{"formula": "FeV3(PO4)6", "sg": "R3", "xc": "r²SCAN+U and HSE06", "largest longitudinal e [C/m²]": 0.49, "largest longitudinal d [pC/N]": 4.2, "largest shear d [pC/N]": 8.0, "size of hydrostatic d [pC/N]": 2.9, "largest longitudinal g [mV m/N]": 21.2, "largest thickness coupling k2 [%]": 0.9}
{"formula": "Cr1 N4 Zn3", "sg": "Pmn21", "xc": "r²SCAN", "largest longitudinal e [C/m²]": 0.69, "largest longitudinal d [pC/N]": 3.7, "largest shear d [pC/N]": 7.1, "size of hydrostatic d [pC/N]": 0.4, "largest longitudinal g [mV m/N]": 22.0, "largest thickness coupling k2 [%]": 0.9}
{"formula": "half-Heusler NbIrGe", "sg": "F-43m", "xc": "r²SCAN", "largest longitudinal e [C/m²]": 0.15, "largest longitudinal d [pC/N]": 0.7, "largest shear d [pC/N]": 1.3, "size of hydrostatic d [pC/N]": 0.0, "largest longitudinal g [mV m/N]": 3.0, "largest thickness coupling k2 [%]": 0.0}
{"formula": "Gd2Ge2O7 (gadolinium pyrogermanate)", "sg": "P41212", "xc": "r²SCAN and HSE06", "largest longitudinal e [C/m²]": 0.00, "largest longitudinal d [pC/N]": 0.0, "largest shear d [pC/N]": 1.9, "size of hydrostatic d [pC/N]": 0.0, "largest longitudinal g [mV m/N]": 0.0, "largest thickness coupling k2 [%]": 0.0}
{"formula": "Ca1 O6 Sc2 Ti1", "sg": "R3", "xc": "r²SCAN", "largest longitudinal e [C/m²]": 0.84, "largest longitudinal d [pC/N]": 4.4, "largest shear d [pC/N]": 8.2, "size of hydrostatic d [pC/N]": 1.6, "largest longitudinal g [mV m/N]": 23.2, "largest thickness coupling k2 [%]": 1.2}
{"formula": "Zr3Pd4Bi4", "sg": "I-42m", "xc": "r²SCAN", "largest longitudinal e [C/m²]": 0.01, "largest longitudinal d [pC/N]": 0.2, "largest shear d [pC/N]": 0.4, "size of hydrostatic d [pC/N]": 0.0, "largest longitudinal g [mV m/N]": 0.8, "largest thickness coupling k2 [%]": 0.0}
{"formula": "half-Heusler lithium zinc arsenide", "sg": "F-43m", "xc": "r²SCAN", "largest longitudinal e [C/m²]": 0.79, "largest longitudinal d [pC/N]": 7.6, "largest shear d [pC/N]": 13.2, "size of hydrostatic d [pC/N]": 0.0, "largest longitudinal g [mV m/N]": 50.7, "largest thickness coupling k2 [%]": 3.3}
{"formula": "In2Te3 (indium(III) telluride)", "sg": "I41md", "xc": "r²SCAN+rVV10 and r²SCAN", "largest longitudinal e [C/m²]": 0.11, "largest longitudinal d [pC/N]": 4.5, "largest shear d [pC/N]": 10.0, "size of hydrostatic d [pC/N]": 1.0, "largest longitudinal g [mV m/N]": 62.3, "largest thickness coupling k2 [%]": 0.5}
{"formula": "TiP2S6", "sg": "Fdd2", "xc": "r²SCAN", "largest longitudinal e [C/m²]": 0.19, "size of hydrostatic d [pC/N]": 7.7, "largest thickness coupling k2 [%]": 0.6, "largest clamped film e31f [C/m²]": 0.09, "largest harvesting figure [GPa]": 0.2}
{"formula": "Ca3 La1 P3", "sg": "P213", "xc": "r²SCAN", "largest longitudinal e [C/m²]": 0.33, "largest longitudinal d [pC/N]": 6.1, "largest shear d [pC/N]": 10.5, "size of hydrostatic d [pC/N]": 0.0, "largest longitudinal g [mV m/N]": 28.0, "largest thickness coupling k2 [%]": 0.5}
{"formula": "Ag2 Ca1 F8", "sg": "I422", "xc": "r²SCAN", "largest longitudinal e [C/m²]": 0.00, "largest longitudinal d [pC/N]": 0.0, "largest shear d [pC/N]": 1.7, "size of hydrostatic d [pC/N]": 0.0, "largest longitudinal g [mV m/N]": 0.0, "largest thickness coupling k2 [%]": 0.0}
{"formula": "Mg2 Se1 Te1", "sg": "I-42d", "xc": "r²SCAN+rVV10 and r²SCAN", "largest longitudinal e [C/m²]": 0.22, "largest longitudinal d [pC/N]": 5.1, "largest shear d [pC/N]": 8.9, "size of hydrostatic d [pC/N]": 0.0, "largest longitudinal g [mV m/N]": 79.6, "largest thickness coupling k2 [%]": 1.1}
{"formula": "B1 Bi1 S4 Sn1", "sg": "P21", "xc": "r²SCAN+rVV10 and r²SCAN", "largest longitudinal e [C/m²]": 0.27, "largest longitudinal d [pC/N]": 8.9, "largest shear d [pC/N]": 27.2, "size of hydrostatic d [pC/N]": 6.5, "largest longitudinal g [mV m/N]": 48.5, "largest thickness coupling k2 [%]": 1.0}
{"formula": "F8 O1 W2", "sg": "P1", "xc": "r²SCAN+U+rVV10 and HSE06", "largest longitudinal e [C/m²]": 0.10, "largest longitudinal d [pC/N]": 4.3, "largest shear d [pC/N]": 12.1, "size of hydrostatic d [pC/N]": 1.3, "largest longitudinal g [mV m/N]": 82.1, "largest thickness coupling k2 [%]": 0.3}
{"formula": "B1 La1 S3", "sg": "Pna21", "xc": "r²SCAN", "largest longitudinal e [C/m²]": 0.32, "largest longitudinal d [pC/N]": 5.9, "largest shear d [pC/N]": 10.5, "size of hydrostatic d [pC/N]": 2.6, "largest longitudinal g [mV m/N]": 51.1, "largest thickness coupling k2 [%]": 1.2}
{"formula": "Al1 N1 O1 Zn1", "sg": "Pca21", "xc": "r²SCAN", "largest longitudinal e [C/m²]": 1.06, "largest longitudinal d [pC/N]": 5.2, "largest shear d [pC/N]": 7.7, "size of hydrostatic d [pC/N]": 0.5, "largest longitudinal g [mV m/N]": 53.2, "largest thickness coupling k2 [%]": 3.9}